ZrSi on a Si (110) substrate, with Sn segregated at the interface
functional: DFT (r2SCAN)
interfacial energy: 1.41 J/m²

Cu on O-terminated diamond(110)
functional: DFT (r2SCAN)
interfacial energy: 2.10 J/m²

NbB on a ZnO (000-1) substrate
functional: DFT (r2SCAN)
interfacial energy: -0.75 J/m²

Ti2Ga on a Si (111) substrate
functional: DFT (r2SCAN)
interfacial energy: 0.15 J/m²

ZrZn on an α-Ga2O3 (0001) substrate
functional: DFT (r2SCAN)
interfacial energy: -3.04 J/m²

Zr2Cu on N-terminated diamond(001)
functional: DFT (r2SCAN)
interfacial energy: 1.28 J/m²

PtSb on a GaAs (001) substrate
functional: DFT (r2SCAN)
interfacial energy: 0.63 J/m²

Cr3Si on a 4H-SiC (000-1) substrate
functional: DFT (r2SCAN)
interfacial energy: 2.67 J/m²